## gaseous Mo(iPrCp)⁻, septet, anion of: (isopropylcyclopentadienyl)molybdenum
r2SCAN-D4//ωB97X-D3(BJ) results
remark: the singlet is spin-contaminated, so the true gap may differ much
electronic energy of the singlet relative to the septet: 0.87 eV

## anation of [ZrF<sub>3</sub>(H<sub>2</sub>O)<sub>5</sub>]⁺ by F⁻ to yield [ZrF<sub>4</sub>(H<sub>2</sub>O)<sub>4</sub>] and H<sub>2</sub>O in aqueous medium
ωB97M-V/SMD//B3LYP-D4 with no outer waters results
remark: this method missed its lab check; the method's mean absolute error on like measurements is 8.1 log units
log₁₀ K<sub>bind</sub> (25 °C): 21.8
standard free energy of reaction (ΔG°_r, 25 °C): -124.6 kJ mol⁻¹